Calculated properties

With r2SCAN meta-GGA, we obtain for orthorhombic In₂AgCuAu₈ in Pmmm (1 + 1 superlattice) an average distance from Cu to its 10 nearest neighbors of 2.847 Å.